DFT results

According to MACE-MPA-0 (machine-learned potential), hcp Ti (uniaxial strain ε = -2.4% along [1-100]) has a strain energy of 2.216 meV per atom and a uniaxial stress (+ tensile, − compressive) of -1.717 GPa.